Simulation summary

Formula  Symmetry  System  Functional  Remark  Result  observed
trigonal RuRh2Co2  P3m1  -  optB88-vdW  -  formation energy per atom 0.1 eV atom⁻¹  -
CoCrAs2  Pmn21  (010) surface, 10.7 Å film  PBEsol  -  net magnetization 0.7 μB/atom  -
monoclinic Mo9Pt2Ag  P2/m  neutral point defect Ag_Pt, 24-site supercell, all Δμ = 0 relative to the elemental phases  PET-OMat-S (machine-learned potential)  -  formation enthalpy 2.0 eV  -
ZrRuI6  P31m  neutral Zr-on-I antisite (site 2 of 2), 24-atom cell  rVV10  -  cell spin magnetic moment 1 μ_B; largest local magnetic moment (spin contribution) 0.654 μ_B  -
tetragonal Au4Ag3Al  P4/mmm  neutral point defect Al_Au (12-fold site), 32-site supercell, all Δμ = 0 relative to the elemental phases  AM05  doubtful: it includes the strain energy of another functional's geometry  formation enthalpy -0.3 eV  -
Zr2VTe6  C2/m  sheet, 1 layer  r2SCAN+D3(BJ)  -  net magnetization 0.2 μB/atom  -
orthorhombic Zr2Ru2IrRh3  Fmmm  -  r2SCAN  -  near-Fermi-level density of states (DOS, window half-width ≈ 0.4 eV) 0.930 states/eV per atom; mixing enthalpy with respect to P4/mmm ZrRuIr2 and P4/mmm ZrRuRh2 -3.030 meV atom⁻¹  -
tetragonal Ba5Sr4Mg  P4/mmm  (110) slab, 12.3 Å thick  PBEsol  -  E_vac − E_F 2.5 eV  -
orthorhombic Cs2PtI2Br2  Pmm2  -  HSE06  -  Hill shear modulus 4.53 GPa; aggregate Young's modulus Y (VRH) 11.34 GPa; ν_H 0.251; v_L (polycrystal) 1.778 km s⁻¹; polycrystalline shear wave velocity 1.026 km s⁻¹; Debye temperature from elastic wave velocities 93.20 K  -
cubic CuBC4N4  P-43m  point defect Cd_Cu, 1-in-4 replacement  r2SCAN+D3(BJ)-ATM  -  substitutional energy 2.3 eV  -
tetragonal Ir3Ga2Al  P4/mmm  (110) slab, 8.5 Å thick  MS1  doubtful: it includes the strain energy of another functional's geometry  surface formation energy 1.7 J/m2  -
Pd4Au4Bi  I4/mmm  -  PET-OMAD-S (machine-learned potential)  -  atomic volume 17 Å³/atom  -
trigonal ScTiIr  P31m  -  TPSS  -  near-Fermi-level density of states (DOS, window half-width ≈ 0.4 eV) 1.077 states/eV per atom  -
Sb3AsTe3  C2/m  neutral Sb-on-As antisite, 42-atom cell, from the pure elements  rVV10  -  formation enthalpy -0.1 eV  -
cubic TaFe4Zn  F-43m  point defect Sc_Ta, 1-in-4 replacement  GAM  -  substitutional energy 0.0 eV  -
Mg3Ga2Al  -  film with its surfaces parallel to the (010) planes, thickness ≈ 7 Å, indexed as {001} in the underlying tetragonal cell, Cd substituted for the outermost Mg  HSE12+SOC  -  near-Fermi-level density of states (DOS, window half-width ≈ 0.2 eV) 0.345 states/eV per atom  -
La8AgGa2  C2/m  -  PET-MAD-S 1.6 (machine-learned potential)  -  atomic volume 30 Å³/atom  -
Ag3ScAl2O6  C2/m  -  r2SCAN  -  median energy of optical transitions 5.507 eV; mixing enthalpy with respect to R-3m AgAlO2 and R-3m AgScO2 29.25 meV atom⁻¹  -
pyrite-type SiN2  -  (001) slab, 4.4 Å thick  HSEsol  -  computed direct gap E_g,dir 4.400 eV  -
W7Mo  R-3m  -  LAK  -  near-Fermi-level density of states (DOS, window half-width ≈ 0.4 eV) 0.439 states/eV per atom  -
cubic LaAgZn2  Fm-3m  neutral point defect V_La, 32-site supercell, all Δμ = 0 relative to the elemental phases  PBEsol  doubtful  formation enthalpy 1.0 eV  -
rhombohedral Fe3Co4  R-3m  -  r2SCAN  -  lattice constant a 4.000 Å; lattice parameter c 17.17 Å  -
trigonal TaWN2  P3m1  point defect Se_N (next to 4 W), dopant: Se, 6.25%  r2SCAN  doubtful: the cells may differ in a second way, such as a distortion that only some of them made, so their differences needn't come from the stated change  near-Fermi-level density of states (DOS, window half-width ≈ 0.4 eV) 0.373 states/eV per atom  -
LaYTl2S4  P2/m  neutral La-on-Tl antisite (site 1 of 2), 32-atom cell, from the pure elements  PET-OMat-S (machine-learned potential)  -  formation enthalpy -1.2 eV  -
Zr5RuFe4  P4/mmm  -  MS0  doubtful: it includes the strain energy of another functional's geometry  formation energy per atom -0.4 eV atom⁻¹  -
C40 TaSi2  -  (11-20) slab, 5.6 Å thick  LDA  doubtful: it includes the strain energy of another functional's geometry  surface formation energy 2.8 J/m2  -
orthorhombic ZnTiO3  Cmc21  -  r2SCAN  -  atomic volume 11 Å³/atom  -
cubic Ir7Ga  Fm-3m  neutral point defect Ir_Ga, 32-atom simulation cell  r2SCAN  -  near-Fermi-level density of states (DOS, window half-width ≈ 0.4 eV) 0.766 states/eV per atom  -
ceria (CeO2)  -  (111) slab, 12.5 Å thick  r2SCAN+SOC  -  computed E_gap 2.1 eV  bulk CeO2 (cubic, Fm-3m): band gap = 3.2 eV
tetragonal ZrIr2In  P4/mmm  point defect Y_Zr, 1-in-8 replacement  r2SCAN  -  substitutional energy -0.1 eV  -
Ti2OsRu3Si2  Pn-3m  -  MS-PBEl  doubtful: the gap is so narrow that the bands may be inverted  electron effective mass m* 0.43 mₑ  -
trigonal Ba3SrNb2O9  P-3m1  point defect Y_Ba (12-fold site), 1-in-9 replacement  HSE06  -  computed largest gap near E_F 4.346 eV; computed occupied-unoccupied gap 0.000 eV  -